First-principles data

Calculations on Zn_C in 3C-carborundum (charge +1, 3 unpaired electrons, no free-carrier scattering, 1e20 defects/cm³) with r²SCAN + T-matrix and Boltzmann transport (remark: this method missed its lab check on dopants that give free carriers; the defect's scattering is probably a little low; leaves out scattering by the defect's spin or reorientation; may not be converged in the phonon mesh) yield a lattice thermal conductivity at 300 K (free paths limited by boundaries to 20 nm) of 28.8 W/(m K), a lattice thermal conductivity at 300 K (free paths limited by boundaries to 100 nm) of 61.2 W/(m K) and a lattice thermal conductivity at 300 K (free paths limited by boundaries to 1000 nm) of 99.1 W/(m K). Calculations on the reaction O-H* + SiMe3(OMe) → O-SiMe3* + MeOH (first ligand exchange) on amorphous SiO2 with 4.1 OH/nm² (1.45 nm² cell) with r²SCAN+rVV10 (remark: one patch of a glass that a learned potential made) yield a zero-point correction to the activation barrier (from the adsorbed state) of -0.02 eV, a zero-point correction to the transition-state energy (relative to the separated reactants) of 0.00 eV, a zero-point correction to the adsorption energy before reaction of 0.02 eV and a zero-point correction to the reaction energy (from the separated reactants to the separated products) of 0.02 eV. Calculations on MoO2Cl2 adsorbed on a full inhibitor layer of (dimethylamino)trimethylsilane (bound by SiMe3(NMe2) → SiC5H14N* + ½ H2; 1.9 per nm²), less one molecule per cell, on pristine Ru(0001) (1.57 nm² cell, gas at 10 Pa) with transition-state theory on r²SCAN+rVV10 (remark: not checked against measurements; with estimated vibrations) yield a log10 of the equilibrium fractional coverage by the intact molecule, ignoring reactions (400 °C) of 0.0. Calculations on Ti_La in A-type lanthanum(III) oxide (in its lowest form at each charge) with hybrid DFT (HSE06) (remark: the supercell may bias an open shell's anisotropy; not checked against measurements) yield a slope of the formation energy with tensile biaxial strain in the (001) plane (charge 0) of 139 meV/%, a slope of the formation energy with tensile strain under uniaxial stress along [100] (charge 0, minimum over orientations) of 17 meV/% and a slope of the formation energy with tensile strain under uniaxial stress along [100] (charge 0, maximum over orientations) of 27 meV/%.